Calculated properties

With DFT-HSE06, we obtain for TiMoP₂ (#164) a computed bandgap of 0.0 eV.

With DFT-PBEsol, we obtain for Ti₂TaWN₂ (#99) a formation energy per atom of -0.6 eV/atom.

With MACE-MPA-0+D3(BJ) (machine-learned potential), we obtain for As₄SOSe₄ (#8) a V/N of 24 Å³/atom.

Calculations on Mg₅ZnTe₆ (#157) with TASK yield a computed bandgap of 3.8 eV.

With DFT-r2SCAN, we obtain for LiZnNO₄ (#82) a lowest optical-branch frequency at the BZ center (negative for an imaginary mode) of 141.3 1/cm.

With MACE-MPA-0 (machine-learned potential), we obtain for Ti3TaO (Pm-3m) a lowest optical-branch frequency at the BZ center (negative for an imaginary mode) of -35.22 1/cm.

Calculations on K₂CdThTe₂S₂ (#10) with DFT-r2SCAN yield a theoretical density of 4.769 g/cm3, an average nearest-neighbor distance ⟨dNN⟩ of 2.990 Å, a length of lattice vector a of 7.836 Å, a lattice parameter b of 4.255 Å, a cell length c of 8.254 Å and a β (conventional cell) of 110.2 °.

With PET-OMat-S (machine-learned potential), we obtain for BaLa₃Zn₂ (#99) a formation energy per atom of -0.2 eV/atom.